DFT results

Crystal, Symmetry, Theory, G-modulus [GPa], Young's modulus of elasticity [GPa]
HfZrTi₂P₂, No. 107, r2SCAN, 94, 236